Simulation summary

PBE+D3(BJ) predicts that a freestanding sheet of Sn2GeSe6 (C2/m) (1 ML) has a cleaving energy of 0.36 J/m^2.
PBE+D2 predicts that a freestanding sheet of CdP2SnS6 (R-3) (1 ML) (remark: doubtful: it includes the strain energy of another functional's geometry) has a cleaving energy of 0.16 J/m^2.
PBE+D3(BJ) predicts that a sheet of NbS2 (R-3m) (3 layers) has a cleaving energy of 0.55 J/m^2.
rev-vdW-DF2 predicts that a freestanding sheet of 3R-WS2 (R3m) (number of layers: 3) has a cleaving energy of 0.43 J/m^2.
PBE+D3(BJ) predicts that a freestanding sheet of SnPtS4 (P2/m) (number of layers: 2) has a cleaving energy of 0.44 J/m^2.
DFT (LDA) gives a freestanding sheet of Sb2Se2Te (R3m) (number of layers: 3) a cleaving energy of 0.40 J/m^2.
PET-OMAD-S+D3(BJ) (machine-learned potential) gives a freestanding sheet of CuAlI4 (C2/m) (number of layers: 2) a cleaving energy of 0.47 J/m^2.
r2SCAN+D3(BJ) gives a freestanding sheet of W2Mo3S3Se7 (Cm) (number of layers: 2) a cleaving energy of 0.46 J/m^2.
PBE+D3 predicts that a freestanding sheet of Sb2SSeTe (R3m) (1 ML) has a cleaving energy of 0.47 J/m^2.
rev-vdW-DF2 predicts that a sheet of SnGeSe2 (P21/m) (1 layer) has a cleaving energy of 0.49 J/m^2.
PET-OMAD-S+D3(BJ) (machine-learned potential) gives a freestanding sheet of Sb2Te3 (Pnma) (number of layers: 2) a cleaving energy of 0.84 J/m^2.
rev-vdW-DF2 predicts that a sheet of α-TiCl3 (R-3) (1 layer) has a cleaving energy of 0.23 J/m^2.
PBE+D3(BJ) gives a freestanding sheet of BiSbSeTe2 (R3m) (number of layers: 2) a cleaving energy of 0.44 J/m^2.
SevenNet-l3i5+D3(BJ) (machine-learned potential) gives a freestanding sheet of WMo2S6 (Cm) (1 ML) a cleaving energy of 0.54 J/m^2.
PET-OMat-S+D3(BJ) (machine-learned potential) predicts that a freestanding sheet of Sc2Sb2S3Te3 (Cm) (1 ML) has a cleaving energy of 0.36 J/m^2.
SevenNet-0+D3(BJ) (machine-learned potential) predicts that a freestanding sheet of GaS (P-6m2) (number of layers: 2) has a cleaving energy of 0.30 J/m^2.